Computed values

formula	case	functional	remark	result
(Sr, Sn)-codoped w-GaN with Sr on 8.33% and Sn on 8.33% of cation sites	zero stress, single Ga40Sr4Sn4N48 SQS, monodomain state	HSE06 hybrid DFT	not checked against measurements	elastic stiffness constant C11 298 GPa; elastic stiffness constant C12 120 GPa; elastic stiffness constant C13 98 GPa; elastic stiffness constant C33 315 GPa; elastic stiffness constant C44 81 GPa
polar orthorhombic (Pca21) Hf0.5Zr0.5O2 with Eu on 12.5% of the cation sites and compensating vacancies on 3.12% of the O sites	cell and ions relaxed to zero stress, single Hf14Zr14Eu4O62 SQS cell, single-domain state, 1 along the long axis, 3 along P measured from the fluorite phase	DFT-LDA	not checked against measurements	elastic stiffness constant C11 349 GPa; elastic stiffness constant C22 383 GPa; elastic stiffness constant C33 384 GPa; elastic stiffness constant C23 141 GPa; elastic stiffness constant C13 133 GPa; elastic stiffness constant C12 158 GPa
polar orthorhombic (Pca21) Hf0.5Zr0.5O2 with Ge on 6.25% of the cation sites and Ce on 6.25% of the cation sites	stress-free, one quasi-random Hf14Zr14Ge2Ce2O64 cell, single domain, axis 1 the long one and 3 along the polarization as counted from fluorite	r²SCAN+rVV10	not checked against measurements	elastic stiffness constant C11 304 GPa; elastic stiffness constant C22 375 GPa; elastic stiffness constant C33 378 GPa; elastic stiffness constant C23 134 GPa; elastic stiffness constant C13 103 GPa; elastic stiffness constant C12 119 GPa
polar orthorhombic (Pca21) HfO2 with K on 6.25% of the cation sites and compensating vacancies on 4.69% of the O sites	cell and ions relaxed to zero stress, single Hf30K2O61 SQS cell, single-domain state, 1 along the long axis, 3 along P measured from the fluorite phase	DFT-LDA	not checked against measurements; the polar phase is strongly distorted	elastic stiffness constant C11 347 GPa; elastic stiffness constant C22 363 GPa; elastic stiffness constant C33 366 GPa; elastic stiffness constant C23 130 GPa; elastic stiffness constant C13 121 GPa; elastic stiffness constant C12 139 GPa
wurtzite-structure GaN with 4.17% of its cation sites occupied by Fe	zero stress, single Ga46Fe2N48 SQS, monodomain state	r2SCAN meta-GGA	not checked against measurements	elastic stiffness constant C11 356 GPa; elastic stiffness constant C12 133 GPa; elastic stiffness constant C13 97 GPa; elastic stiffness constant C33 391 GPa; elastic stiffness constant C44 95 GPa
polar orthorhombic (Pca21) Hf0.5Zr0.5O2 with Al on 6.25% of the cation sites and Ta on 6.25% of the cation sites	(001) film at 0% biaxial strain, one quasi-random Hf14Zr14Al2Ta2O64 cell, single domain, axis 1 the long one and 3 along the polarization as counted from fluorite	r2SCAN meta-GGA	not checked against measurements	elastic stiffness constant C11 301 GPa; elastic stiffness constant C22 387 GPa; elastic stiffness constant C33 391 GPa; elastic stiffness constant C23 129 GPa; elastic stiffness constant C13 84 GPa; elastic stiffness constant C12 112 GPa